HgGa4P4Se (space group R3m) was studied in optB88-vdW (remark: doubtful: it includes the strain energy of another functional's geometry), where its energy of formation equals -0.36 eV per atom.
The (110) surface of RhNbO4 (space group I41md) (11.9 Å film) was studied in mBEEF, where its ionization potential equals 7.02 eV.
A neutral La vacancy (site 4 of 4) in MgLa9Sn2 (space group P4/mmm) (24-atom cell) was studied in hybrid DFT (HSE06), where its density of states within about 0.4 eV of the Fermi level equals 1.032 states/eV per atom.
NiIn4Ag (space group P4/mmm) was studied in optPBE-vdW, where its density of states within about 0.4 eV of the Fermi level equals 0.466 states/eV per atom.
Substitutional bismuth on the antimony site (site 2 of 2) in BaAgSb (space group P-6m2) (sublattice concentration 1/12) was studied in DFT (r2SCAN), where its substitution energy equals 0.43 eV.
Pt2PdTe6 (space group P-31m) was studied in hybrid DFT (HSE06), where its theoretical band gap equals 0.00 eV.
LiFeHf2O6 (space group R3) was studied in TASK (remark: doubtful), where its hole mass (harmonic mean over directions) equals 2.807 m_e.
Neutral interstitial tin in MgZr6Sn (space group P-6m2) (calculated in a cell of 24 atoms) was studied in DFT (LDA), where its density of states within about 0.4 eV of the Fermi level equals 1.044 states/eV per atom.
Within DFT (PBEsol), Au2ZnAt4 (space group I-42m) (remark: doubtful: the gap is so narrow that the bands may be crossed or inverted) is found to have a theoretical smallest direct gap of 0.050 eV.
The (100) surface of SrCa2Cu9 (space group C2/m) (12.6 Å film) was studied in optB88-vdW, where its work function equals 2.87 eV.
Mn3Co2Pt2Ni5 (space group Pm) was studied in DFT (r2SCAN), where its lattice constant a equals 5.181 Å, its lattice constant b equals 3.678 Å and its lattice constant c equals 8.113 Å.
Within DFT (r2SCAN), BaZnIn4 (space group Cmcm) is found to have a theoretical band gap of 0.00 eV.
ordered Ge0.75Si0.25O2 (space group C2) was studied in optB86b-vdW, where its theoretical widest gap near the Fermi level equals 3.883 eV and its theoretical gap between filled and empty levels equals 3.883 eV.
Within DFT (LDA), Co4Ni3Cu3 (space group P3m1) is found to have a density of states within about 0.4 eV of the Fermi level of 1.056 states/eV per atom, a spin polarisation near the Fermi level of -52.27 % and a largest spin moment on one atom of 1.576 μB.
Within SevenNet-l3i5 (machine-learned potential), ZrNbMn2 (space group Fm-3m) is found to have an energy of formation of -0.05 eV per atom.
The (100) surface of B11 TiAu (space group P4/nmm) (6.6 Å film) was studied in DFT (r2SCAN), where its mean distance to the nearest neighbour equals 2.646 Å, its distance between the film's outermost nuclei equals 5.013 Å and its shortest distance between two atoms equals 2.638 Å.
Substitutional gallium on the platinum site in Pt3Cu5 (space group R-3m) (sublattice concentration 1/12) was studied in HSE12s, where its density of states within about 0.4 eV of the Fermi level equals 0.301 states/eV per atom.
Within DFT (r2SCAN), a neutral silicon-site vacancy (site 2 of 4) in Co3Ni3Si4 (space group Pmm2) (calculated in a cell of 30 atoms) is found to have a density of states within about 0.4 eV of the Fermi level of 0.620 states/eV per atom, a spin polarisation near the Fermi level of -30.09 %, a net spin moment of the cell of 10.4 μB and a largest spin moment on one atom of 1.383 μB.
Sn4PtS8Se2 (space group Cm) was studied in HSE06+D3(BJ), where its theoretical smallest direct gap equals 1.987 eV.
A neutral germanium-site vacancy (site 2 of 2) in ordered Sn0.5Ge0.2Si0.3 (space group Imm2) (calculated in a cell of 30 atoms) was studied in DFT (LDA), where its density of states within about 0.4 eV of the Fermi level equals 0.253 states/eV per atom.
Within DFT (r2SCAN), a neutral lanthanum antisite on the aluminum site in LaGa3Al (space group I4mm) (25-atom supercell, referenced to the pure elements) is found to have a defect formation energy of 1.84 eV.
Within DFT (PBEsol), CrNbCN (space group R3m) is found to have an elastic constant C12 of 171.5 GPa, an elastic constant C13 of 170.6 GPa, an elastic constant C33 of 412.4 GPa, an elastic constant C44 of 125.2 GPa, a largest spin moment on one atom of 1.726 μB and a Poisson's ratio (Hill average) of 0.273.
Within DFT (PBEsol), substitutional phosphorus on the boron site in hexagonal tantalum diboride (sublattice concentration 1/16) is found to have a substitution energy of 3.81 eV.
Within r²SCAN+SOC, a neutral sulfur-site vacancy (site 2 of 4) in ZrWMo2S8 (space group P-6m2) (36-atom supercell, referenced to the pure elements) (remark: doubtful: it includes the strain energy of another functional's geometry) is found to have a defect formation energy of 3.58 eV.